Calculated properties

crystal  space group  functional  result  observed
monoclinic AsO4RbZn  No. 4  r²SCAN  calculated density 4.19 g/cm³; signed distance to the hull of all other phases (positive above) -67 meV per atom; cohesive energy Ec 4.09 eV atom⁻¹  -
tetragonal BeCN2  No. 119  rev-vdW-DF2  calculated density 2.15 g/cm³; signed distance to the hull of all other phases (positive above) -20 meV per atom  -
orthorhombic F7KLu2  No. 65  r²SCAN  calculated density 5.40 g/cm³; signed distance to the hull of all other phases (positive above) 33 meV per atom; cohesive energy Ec 5.69 eV atom⁻¹  -
monoclinic BaP2Zn  No. 11  r²SCAN+rVV10  calculated density 4.81 g/cm³; signed distance to the hull of all other phases (positive above) 86 meV per atom; cohesive energy Ec 3.58 eV atom⁻¹; density of states at the Fermi level 0.07 per eV per atom  -
tetragonal Ca3Cd4MgPd2  No. 127  PBEsol  calculated density 6.00 g/cm³; density of states at the Fermi level 0.53 per eV per atom  -
cubic In4S4Sn  No. 205  r²SCAN+rVV10  calculated density 4.90 g/cm³; signed distance to the hull of all other phases (positive above) -23 meV per atom; cohesive energy Ec 3.58 eV atom⁻¹  In4S4Sn (cubic): density = 4.981 g/cm³ (calculated from X-ray cell)
tetragonal CaHPd  No. 123  r²SCAN  calculated density 5.37 g/cm³; signed distance to the hull of all other phases (positive above) 65 meV per atom; cohesive energy Ec 3.47 eV atom⁻¹; density of states at the Fermi level 0.28 per eV per atom  -
TaB2PO8  R3  r²SCAN+rVV10  calculated density 3.28 g/cm³; signed distance to the hull of all other phases (positive above) 191 meV per atom; cohesive energy Ec 6.50 eV atom⁻¹  -